Formula; Space group; Method; Ambipolar charge-carrier mobility (μ_amb) [cm²/Vs]
Cd2HgS3; Cc, No. 9; PBEsol, with HSE06's band energies; 79
Ba2GeSe2S2; Ama2, No. 40; PBEsol, with HSE06's band energies; 19